Within r²SCAN, HfZr2N3 [P2/m] is found to have a heat of formation of -1.9 eV per atom.
Ga2Al3P4As [R3m] was studied in GFN1-xTB (tight binding), where its elastic stiffness coefficient c44 equals 32.36 GPa, its Poisson's ratio νH in the Hill approximation equals 0.270, its HV (empirical estimate) equals 5.547 GPa, its polycrystalline longitudinal sound velocity equals 6.054 km s⁻¹, its aggregate shear-wave velocity VS equals 3.399 km s⁻¹ and its Debye temperature ΘD from the average sound velocity equals 402.6 K.
Within PBE, monoclinic B3Hg4O10Sb [Cm, monoclinic] is found to have a mean atomic volume of 15 Å³ per atom.
Within PBE0, InGa3Se3S [P3m1] (+1% uniaxial strain along [0001]) is found to have a calculated direct band gap of 2.420 eV.
Within rev-vdW-DF2, hexagonal C2SiZr [P-6m2, hexagonal] is found to have a calculated electronic band gap of 0.0 eV.
A 2D sheet of PtTe2 (+2% biaxial strain in its plane) was studied in revPBE, where its ionization potential (IP) equals 4.8 eV.
ScGa2BAs4 [Pm] was studied in LDA (remark: doubtful: the gap is so narrow that the bands may be crossed or inverted), where its calculated direct band gap equals 0.261 eV.
Within PET-OMat-S (machine-learned potential), monoclinic Ge2Ni3Pt3Si [Pm, monoclinic] (-4.5% biaxial strain in the (001) plane) is found to have a mean atomic volume of 13 Å³ per atom.
tetragonal Co6FePt [P4/mmm, tetragonal] (+3.6% shear strain between [001] and [100]) was studied in MACE-MPA-0 (machine-learned potential), where its E_strain equals 5.946 meV atom⁻¹ and its stress in shear equals 4.501 GPa.
orthorhombic GeSi [Imm2, orthorhombic] was studied in r²SCAN, where its Voigt–Reuss–Hill shear modulus equals 63.22 GPa, its aggregate Young's modulus Y (VRH) equals 151.8 GPa, its Poisson's ratio νH in the Hill approximation equals 0.201, its HV (empirical estimate) equals 9.546 GPa and its polycrystalline longitudinal sound velocity equals 6.566 km s⁻¹.
Within PW91, TiW [Pm-3m] (+1% biaxial strain in the (001) plane) is found to have a D(E) averaged from about 0.2 eV below to about 0.2 eV above EF of 1.711 states/eV per atom, an average vF of 4.331 10⁵ m/s, an E_strain of 1.676 meV atom⁻¹ and an average in-plane stress (tensile positive) of 1.537 GPa.
Within PBEsol, monoclinic Se4VZr [Pc, monoclinic] (-1.2% biaxial strain in the (001) plane) is found to have a net spin moment of 0.2 μB per atom.
orthorhombic Br2K2P2Zn3 [Ima2, orthorhombic] (+4.5% shear strain between [001] and [100]) was studied in PBE, where its electron effective mass m* equals 0.28 m_e.
monoclinic HfO4Zr [Pc, monoclinic] (+1% biaxial strain in the (010) plane, other dimensions held) was studied in r²SCAN (remark: without LO-TO splitting), where its maximum zone-center phonon frequency (no LO-TO splitting) equals 746 1/cm.
chalcopyrite CuGaSe2 [I-42d, tetragonal] (+1.6% biaxial strain in the (001) plane) was studied in LDA, where its lowest zone-centre optic mode frequency (negative when imaginary) equals 67.78 1/cm.
rhombohedral Al3CoN [R3m, rhombohedral] was studied in LDA, where its calculated electronic band gap equals 0.0 eV.